First-principles data

DFT-r2SCAN run on a-InGaZnO4 (cooling rate 3 K/ps), Zn atom (bonded to 4 O; 3.03 Å from the defect) at an O vacancy (charge +2; the missing O was bonded to 1 Ga and 2 Zn; nearest metals Zn at 2.2 Å, Ga at 2.7 Å, Zn at 2.8 Å, Zn at 3.0 Å and Ga at 3.5 Å) (remark: such values missed their lab check; a learned potential made the glass; includes a lasting rearrangement of the glass) finished: ⁶⁷Zn quadrupole coupling constant (C_Q) = 28.8 MHz, EFG asymmetry parameter η = 0.13
HSE06 on r2SCAN geometries run on a-GaZnO (Ga:Zn = 1:5), Zn atom (bonded to 4 O; 3.08 Å from the defect) at an O vacancy holding one H (charge +1; as H on metal; the missing O was bonded to 4 Zn; nearest metals Zn at 1.9 Å, Zn at 2.0 Å, Zn at 2.0 Å, Zn at 2.4 Å and Zn at 3.1 Å) (remark: such values missed their lab check; a learned potential made the glass) finished: ⁶⁷Zn quadrupole coupling constant (C_Q) = -18.6 MHz
DFT-r2SCAN run on a-InZnO (In:Zn = 1:1), Zn atom (bonded to 4 O; 2.47 Å from the defect) at interstitial H (charge +1; as a hydroxyl; nearest metals Zn at 2.5 Å, Zn at 2.5 Å, In at 2.6 Å, Zn at 2.9 Å and Zn at 2.9 Å) (remark: such values missed their lab check; a learned potential made the glass) finished: ⁶⁷Zn quadrupole coupling constant (C_Q) = -25.7 MHz, EFG asymmetry parameter η = 0.77
r2SCAN with semicore states run on non-crystalline In–Ga–Zn oxide with [In]:[Ga]:[Zn] = 2:1:3, Zn atom (bonded to 4 O at 1.83 to 2.25 Å), defect-free quenched configuration #7 (remark: such values missed their lab check; a learned potential made the glass) finished: ⁶⁷Zn quadrupole coupling constant (C_Q) = -34.0 MHz
DFT-r2SCAN run on non-crystalline In–Ga–Zn oxide with [In]:[Ga]:[Zn] = 4:1:1, Zn atom (bonded to 4 O; 3.20 Å from the defect) at interstitial H (charge +1; as a hydroxyl; nearest metals Ga at 2.3 Å, Ga at 2.6 Å, In at 2.7 Å, Zn at 3.2 Å and In at 3.2 Å) (remark: such values missed their lab check; a learned potential made the glass; the sign means little, as η is near 1) finished: ⁶⁷Zn quadrupole coupling constant (C_Q) = -17.1 MHz, EFG asymmetry parameter η = 0.92
r2SCAN with semicore states run on a-GaZnO (Ga:Zn = 1:1), Zn atom (bonded to 4 O at 1.94 to 2.14 Å) (the higher in coupling of 2 such), defect-free quenched configuration #4 (remark: such values missed their lab check; a learned potential made the glass) finished: ⁶⁷Zn quadrupole coupling constant (C_Q) = 19.9 MHz
LAK on r2SCAN geometries run on amorphous In-Zn oxide (In:Zn = 1:5), Zn atom (bonded to 3 O and 1 H; to 4 O without the defect; 1.74 Å from the defect) at interstitial H (charge -1; as H on metal; nearest metals Zn at 1.7 Å, Zn at 1.7 Å, Zn at 1.7 Å, Zn at 3.3 Å and Zn at 3.4 Å) (remark: such values missed their lab check; a learned potential made the glass; usually not the lowest form at this charge) finished: ⁶⁷Zn quadrupole coupling constant (C_Q) = -19.6 MHz
HSE06 on r2SCAN geometries run on non-crystalline In–Ga–Zn oxide with [In]:[Ga]:[Zn] = 1:3:6, Zn atom (bonded to 4 O; 3.46 Å from the defect) at an O vacancy (charge 0; the missing O was bonded to 1 In, 1 Ga and 2 Zn; nearest metals In at 1.6 Å, Ga at 1.9 Å, Zn at 2.1 Å, Zn at 2.1 Å and Zn at 3.5 Å) (remark: such values missed their lab check; a learned potential made the glass) finished: ⁶⁷Zn quadrupole coupling constant (C_Q) = 19.0 MHz